Simulation summary

Compound  Theory  Remark  Result  measured
tetragonal AlInP₂(100) [zincblende (110)]/cubic GaAs(110) interface  r2SCAN+rVV10  not checked against measurements  valence offset (film less substrate) -0.60 eV; conduction offset (film less substrate) 0.28 eV  the interface of GaAs with In0.5Al0.5P: valence band offset 0.62 eV (GaAs's edge is the higher), conduction band offset 0.31 eV (In0.5Al0.5P's edge is the higher)
tetragonal Bi₂O₂Se(101)/TiO₂(110) (P4₂/mnm) interface  r2SCAN+rVV10 with HSE06 band edges  -  valence offset (film less substrate) 2.54 eV  -
R-3m RbDyO2(10-14) on F-43m AlSb(110)  r2SCAN+rVV10 with HSE06 band edges  4f levels left out  valence offset (film less substrate) -2.76 eV; conduction offset (film less substrate) 0.72 eV  -
tetragonal CdSnAs₂(110)/cubic PbSe(110) interface  r2SCAN+rVV10 with HSE06 band edges  -  valence offset (film less substrate) -0.05 eV  -
P3221 SiO2(01-11) on F-43m CdS(110)  r2SCAN+rVV10 with HSE06 band edges  -  valence offset (film less substrate) -2.22 eV; conduction offset (film less substrate) 3.53 eV  -
sillenite Bi₁₂GeO₂₀(110)/cubic In₂O₃(110) interface  r2SCAN+rVV10 with HSE06 band edges  -  valence offset (film less substrate) 1.01 eV  -
orthorhombic RuSb₂(010)/orthorhombic TaVO₅(100) interface  r2SCAN+rVV10 with HSE06 band edges  -  valence offset (film less substrate) 2.98 eV; conduction offset (film less substrate) 0.01 eV  -
cubic LaAlO₃(110)/rhombohedral MnTiO₃(101̄4) interface  r2SCAN+rVV10 with HSE06 band edges  -  valence offset (film less substrate) -1.22 eV; conduction offset (film less substrate) 0.30 eV  -